Sn8C4AsPSe2 (space group Imm2) by HSE06 (remark: doubtful: it includes the strain energy of another functional's geometry) -> energy of mixing from Sn4C2AsSe and Sn4C2PSe in the P-6m2 structure 1.423 meV/atom